* the reaction MoCl4* + Al* → MoCl3* + AlCl* on Mo(321) precovered with 5.4 Al per nm², 1.11 nm² cell: harmonic transition-state theory on RPBE//rev-vdW-DF2 (remark: it may split as it lands; only an estimate, as no saddle converged; may be too fast, as any rise to the separated fragments isn't counted) log10 k_fwd (s⁻¹ per site, unit coverages) at 200 °C 6.8, log10 k_fwd (s⁻¹ per site, unit coverages) at 300 °C 7.9, log10 k_fwd (s⁻¹ per site, unit coverages) at 400 °C 8.7
* monoclinic HfO2 in P21/c, vacancy of O next to interstitial H, on the O site with 3 Hf neighbours at a mean 2.08 Å, net spin 1 μB at charge 0 and 0 μB at charge -1, in a metastable form at charge -1: DD-r2SCAN (remark: one charge is never the lowest (negative U); one vibration describes it poorly; such values missed their lab check) Huang–Rhys factor in charge state 0, starting from the geometry of charge state -1 37, ħω_eff, charge state q = 0, along the 0/-1 configuration coordinate 42 meV, Huang–Rhys factor in charge state -1, starting from the geometry of charge state 0 22, ħω_eff, charge state q = -1, along the 0/-1 configuration coordinate 38 meV
* AlSb in F-43m, cubic, Cu interstitial at the (111) ISF, defect charge of +1: PBEsol on rescaled r2SCAN geometries (VASP) (remark: not checked against measurements; uncertain by about 0.005 eV from the potential step across the fault) minimum segregation energy over sites in the planar fault, for the side of the polar fault on which the defect has the lower energy, negative if bound to the fault -0.066 eV
* ordered ZnSe0.25S0.75 in P-43m, cubic, Ag interstitial, chemically ordered alloy, growth conditions giving the lowest formation energy, Δμ(Ag) = 0 eV with respect to elemental Ag: r2SCAN with HSE06 band edges (remark: a lower state may be missing; the defect may not keep this charge in a larger cell; not checked against measurements) defect formation energy of the +2 charge state for E_F at the valence band edge 1.23 eV
* (V_N + F) near the interface of GaN(0001) with overlying HfO2, distance from interface 1 1.5 Å, within GaN, (0001) Ga-face in contact with HfO2: HSE06 hybrid DFT (remark: one site in one model) spin-only total magnetic moment of the supercell, charge state +2 0.00 Bohr magnetons, minimum bond length at the F atom (F–Ga bond), charge state +2 1.954 Å, IAO-based partial atomic charge on F at total charge +2 -0.45 e
* Pt in Fm-3m, cubic, loosely packed step along the [11-2] direction on the (111) facet, stepped (465) face without reconstruction, monolayer steps, 13.8 Å terrace width, 10-coordinate Pt atom counting bonds up to 3.32 Å: DFT (PBEsol) z − z_bulk (z along the outward normal of the vicinal surface) 0.22 Å, average bond length change relative to bulk 1.0 %, centre of the occupied d band (ε_d − E_F) -2.78 eV
* ZrO2 in Pca21, orthorhombic, Co interstitial: HSE06 hybrid DFT (remark: a lower state may be missing; less sure for a partly filled d or f shell; the host's gap may be too narrow; this method missed its lab check) ε(0/2-) − E_v 4.97 eV, E_c − ε(0/2-) 0.56 eV
* a free-standing (-111) film of 6 cation layers cut from monoclinic (P21/c) Hf0.5Zr0.5O2, Hf and Zr in alternate planes, bare, doped with 1 N for O and 1 F for O per 44 Å² cell, dopants in the second cation layer: one-shot HSE06 on r2SCAN+rVV10 orbitals and geometries (remark: the same calculation in r2SCAN+rVV10 missed its lab check) segregation energy E_seg relative to the slab center (negative = favorable) -0.137 eV per N
* aqueous cleavage of the Si-O bond of Si(CH3)3-OH (a cluster model of a low-k organosilicate) by OH⁻, explicit solvation by 3 further H2O, 1 mol dm⁻³ etchant, by an associative mechanism: r2SCAN-D4/SMD//B3LYP-D4 (remark: this method missed its lab check) ΔG‡ at 25 °C (maximum rise in G from the reactants or any prior minimum) 75.8 kJ mol⁻¹, log10 k (Eyring, per bond, k in s⁻¹, 25 °C, 1 M etchant) -0.5
* NiAl in Pm-3m, cubic, vanadium incorporated on the Al sublattice: r2SCAN meta-GGA (remark: not checked against measurements) V impurity formation energy, referenced to bulk V and bulk Al 1.30 eV
* reaction of WOF4(g) with 2 H2O(g) to give W(s), 3/2 O2(g) and 4 HF(g): CCSD(T) with measured sublimation enthalpies change in enthalpy on reaction, ΔH, at 298 K 9.02 eV
* gas-phase reaction AlMeCl2(PH3) → AlMeCl2 + PH3: a collision-limit estimate on r2SCAN-D4//PBE0-D3(BJ) (remark: not checked against measurements) upper bound on log10(k∞/s⁻¹) at 200 °C 10.5, upper bound on log10(k∞/s⁻¹) at 300 °C 11.7, upper bound on log10(k∞/s⁻¹) at 400 °C 12.5
* amorphous InGaZnO4 with 6.9 OH per nm², band of the In-O stretch of OH bonded to Ga and In (mixed with the Ga-O stretch of OH bonded to Ga and In; one mode per cell) at the reacting site after the step O-H* + AlMe3 → O-AlMe2* + CH4, 1.2 nm² cell: DFT (PBEsol) (remark: such values missed their lab check in r2SCAN+rVV10; one small patch, and a learned potential made the glass; the product may have lower forms; less sure, as it couples to atoms that were held) harmonic frequency 447 cm-1
* gaseous YCl3(thf), name: trichloro(tetrahydrofuran)yttrium: ωB97X-D3(BJ) Hirshfeld charge on Y 0.64 e, charge on each chlorine atom by Hirshfeld partitioning -0.32 e, Hirshfeld fragment charge, THF 0.33 e
* TiC in Fm-3m, cubic, Cd diffusing by the vacancy mechanism, substitutional on the Ti site, paired with V_Ti: r2SCAN meta-GGA Q_B(Cd, TS) from Bader charge analysis 0.64 e, magnetic moment of Cd at the transition state 0 Bohr magnetons, transition-state relaxation volume 9.8 Å^3, nearest cadmium-carbon distance at the transition state 2.28 Å
* RuCl4 adsorbed on Ru/Si-terminated CsCl-type RuSi(110) precovered with 7.2 CH3 per nm², supercell area of 0.97 nm²: rev-vdW-DF2 (remark: this method missed its lab check on clean surfaces; the surface itself rearranges; the layer rearranges into a higher form than its reference, and a lower one may exist) E_ads (negative if bound) -1.84 eV, change in adsorbate binding energy from the clean surface (positive = weakened, negative = strengthened) 2.51 eV
* amorphous In-Zn-O with In:Zn = 1:1, O atom (bonded to 2 In and 2 Zn; 3.19 Å from the defect) at an O vacancy with one H 2.2 Å away (charge -1; as H on metal; the missing O was bonded to 2 In and 1 Zn; the metals nearest to the vacant site are In at 1.6 Å, In at 1.8 Å, Zn at 2.3 Å, In at 3.2 Å and In at 3.3 Å): HSE06 on r2SCAN geometries (remark: such values missed their lab check; a learned potential made the glass; the structure isn't a minimum in HSE06; it may ionize in a larger cell; metals trap two of the electrons, and in HSE06 such forms are almost never as stable as charge +1; the sign means little, as η is near 1) oxygen-17 quadrupolar coupling C_Q 2.06 MHz
* diamond (C), Al on a lattice site next to interstitial C, charge -2, spin 1/2, about Cs symmetry, nucleus: C with 3 C at 1.32 to 1.40 Å, part of the defect and with the most spin: HSE06 hybrid DFT principal ¹³C hyperfine coupling constant of smallest magnitude 1.24 MHz, intermediate-magnitude principal value of the ¹³C hyperfine tensor 2.00 MHz, largest-magnitude principal value of the ¹³C hyperfine tensor 234 MHz, core contribution to A_iso(¹³C) -91.3 MHz
* AlN, Os incorporated on the Al sublattice, charge +2, spin 1/2, about Cs symmetry, nucleus: Al with 4 N at 1.85 to 1.98 Å, 2.99 Å from the atom with the most spin, mean of 2 alike: PBEsol on HSE06 geometries (remark: the isotropic part lacks core polarization) isotropic component of the aluminum-27 hyperfine interaction 24.0 MHz, ²⁷Al anisotropic hyperfine constant b (A∥ = a + 2b) 2.69 MHz
* step CH3NH* → CH3* + NH* on the θ phase of CuAl2, (101) facet, Al/Cu-terminated: harmonic transition-state theory on rev-vdW-DF2 (remark: this method missed its lab check on barriers) log10 of the forward rate coefficient in s⁻¹ at 200 °C -6.6, log10 of the forward rate coefficient in s⁻¹ at 300 °C -3.0, log10 of the forward rate coefficient in s⁻¹ at 400 °C -0.4, log10(k_rev/s⁻¹) at 300 °C, per site at unit coverages -7.7
* 2×1-reconstructed Si(001) with all other surface sites terminated by H, reaction Ga(CH3)2* + H* → GaCH3* + CH4(g) (elimination from an adsorbed fragment; the group's CH3 leaves with the other site's H, and its Ga atom bonds to that site) at the two atoms of one dimer (Si-Ga(CH3)2 and Si-H), cell area 2.36 nm²: rev-vdW-DF2//r2SCAN+rVV10 (remark: not checked against measurements) reaction barrier 1.84 eV, E_a,rev (from adsorbed products) 1.17 eV
* Ti-substituted ZnO in the rocksalt structure (cation-site occupancy: 4.17% Ti, 4.17% compensating vacancies), zero pressure, one Zn44Ti2O48 SQS: r2SCAN+rVV10 (remark: this method missed its lab check) relative energy (wurtzite phase = 0) 90.8 meV per formula unit
* wurtzite CdSe (P63mc) with I on 1.39% of the Se sites (2.4×10²⁰ cm⁻³), periodic array of neutral dopants, at the undoped r2SCAN+rVV10 lattice, no spin-orbit coupling: LAK on r2SCAN geometries (remark: the same calculation in HSE06 missed its lab check) calculated doping-induced band gap change between the host-like band edges 0.007 eV
* amorphous In-Zn oxide (In:Zn = 1:5), O atom (bonded to 3 Zn; to 4 Zn without the defect; 1.71 Å from the defect) at an O vacancy holding two H (charge +2; as one H on metal and a hydroxyl; the missing O was bonded to 4 Zn; nearest metals Zn at 1.9 Å, Zn at 2.0 Å, Zn at 2.2 Å, Zn at 2.4 Å and Zn at 2.7 Å): HSE06 on r2SCAN geometries (remark: such values missed their lab check; a learned potential made the glass) oxygen-17 quadrupolar coupling C_Q 4.06 MHz